MgN$_{2}$V(11$\bar{2}$0) (R$\bar{3}$m, rhombohedral), 5.8 Å film; PBEsol+DMFT; largest lasting moment of a d shell in the paramagnet: 0.627 μB; largest instantaneous moment of a d shell: 1.722 μB; mass enhancement of the quasiparticles: 1.683